Computed values

According to DFT (PBEsol), O6PbSn2Sr in Imm2 has a bulk modulus of 152 GPa.
At the DFT (r2SCAN) level, NbPt3 in Pm-3m shows a bulk modulus of 271 GPa.
According to DFT (r2SCAN), BiIn2P in I-42d has a bulk modulus of 49 GPa.
According to hybrid DFT (HSE06), Ti4CuZn in P4/mmm has a bulk modulus of 128 GPa.
At the DFT (PBEsol) level, CdOSZn in Cc shows a bulk modulus of 93 GPa.
At the MACE-MPA-0 (machine-learned potential) level, Al2LaSiZn in I4mm shows a bulk modulus of 85 GPa.
According to DFT (PBEsol), Mg2Pt in C2/c has a bulk modulus of 93 GPa.
According to hybrid DFT (HSE06), MnNb5 in Cmmm has a bulk modulus of 187 GPa.